{"compound": "quartz (SiO2)", "space_group": "P3_221, No. 154", "system": "N substitutional on O neighboring a Ge substitutional on Si (N_O–Ge_Si), C1 geometry, q = +1", "method": "HSE06 at r²SCAN's lattice", "length of the defect's N-Si bond [Å]": 1.810}
{"compound": "Si", "system": "N in an interstitial position neighboring C on a lattice site (N_i–C_Si), Cs-symmetric defect, net charge +1", "method": "PBEsol at r²SCAN's lattice", "d_min(N–Si) at the defect (64-atom host supercell, 1 k-point) [Å]": 1.711, "d_min(C–Si) at the defect (64-atom host supercell, 1 k-point) [Å]": 1.878}
{"compound": "bixbyite In2O3", "system": "Si substitutional on In neighboring a N substitutional on O (Si_In–N_O), C1 geometry, q = 0", "method": "RPBE at r²SCAN's lattice", "remark": "the structure may be metastable in r2SCAN", "length of the defect's N-Si bond [Å]": 1.729, "interatomic distance d_Si–O from the defect Si, averaged over 3 adjacent O atoms [Å]": 1.728}
{"compound": "HfSiO4", "space_group": "I4_1/amd, No. 141", "system": "N substitutional on O (N_O), Cs-symmetric defect, net charge -1", "method": "r2SCAN", "length of the defect's N-Si bond [Å]": 1.645, "total spin magnetic moment [μ_B]": 0}
{"compound": "β-Si3N4(0001) slab terminated by 6.0 NH2 and 6.0 NH per square nanometer of surface", "system": "surface N atom (bonded to Si, and to Mo of the adsorbate; accepting an H bond from N; level with the adsorbate-free surface's top heavy atom) beside the adsorbed product of the step N-MoF5* + NH3 → N-MoF4(NH2)* + HF (earlier: MoF6 binds at N-H and loses F as HF), 0.67 nm⁻² coverage", "method": "r²SCAN+rVV10", "remark": "the product may have lower forms", "N-Si bond distance [Å]": 1.74, "surface–adsorbate N–Mo bond length [Å]": 1.77, "H-to-acceptor distance in the hydrogen bond received from nitrogen [Å]": 1.87}